Computed values

| Formula | Space group | Case | Method | Remark | IP [eV] |
|---|---|---|---|---|---|
| BiGeNaTe3(11-20) | P3m1 | 6.5 Å film | r2SCAN meta-GGA | - | 4.83 |
| K2TiF5 | Immm | (100) surface, 8.0 Å film | HSE06 hybrid DFT | - | 3.52 |
| MgGa2GeN4 | I-42m | (100) surface, 9.2 Å film | PBEsol+D3 | - | 5.71 |
| GaIn2N4Sc(010) | Cm | 6.4 Å film | HISS | - | 5.19 |
| H3HgP | P2_1/m | free-standing 2D crystal, 2 layers | r2SCAN meta-GGA | - | 5.13 |
| CdMg2Te4Zn(11-20) | R3m | 9.0 Å film | DFT (PBEsol) | - | 5.56 |
| AlGa2N3(100) | Cmc2_1 | 14.2 Å film | HSE06@PBE | - | 6.81 |
| AsSe2 | - | sheet | mBEEF | - | 5.46 |
| AsCaLi(001) | Pnma | 3.9 Å film | HSE06 hybrid DFT | - | 3.07 |
| H2InO5P(001) | P-1 | 13.0 Å film | HSE06 hybrid DFT | - | 8.37 |
| SrScSn | P4/nmm | (100) surface, 9.5 Å film | r²SCAN+SOC | - | 3.00 |
| Al2MoN4W(11-20) | P3m1 | 4.5 Å film | HSE06 hybrid DFT | - | 3.70 |
| TaRuO4 | I41md | (110) surface, 4.8 Å film | r2SCAN meta-GGA | - | 6.24 |
| ClCsF6(11-20) | R-3m | 8.6 Å film | r2SCAN meta-GGA | - | 7.90 |
| Al5As2Sb3(010) | Cm | 8.4 Å film | MS2 | - | 5.31 |
| Cu2V2O7 | Fdd2 | (010) surface, 5.1 Å film | r2SCAN meta-GGA | not the ground state | 7.29 |
| In2S3 | Cmc21 | sheet, 1 layer | DFT-LDA | - | 6.83 |
| FH2K3(100) | Immm | 7.7 Å film | r²SCAN+rVV10 | - | 3.65 |
| In2SSe | - | free-standing 2D crystal | WC | - | 6.10 |
| Cs2RbFeF6 | Fm-3m | (110) surface, 9.7 Å film | HISS | - | 8.26 |
| CsInBr3 | R-3 | (10-10) surface, 4.7 Å film | DFT-LDA | - | 5.33 |
| LaO2(010) | Amm2 | 3.7 Å film | DFT (PBEsol) | - | 3.77 |
| Cl2MoO2 | Cc | free-standing 2D crystal, 2 layers | TASK | - | 8.60 |
| CuLaS2(11-20) | P3m1 | 8.1 Å film | DFT (PBEsol) | - | 4.02 |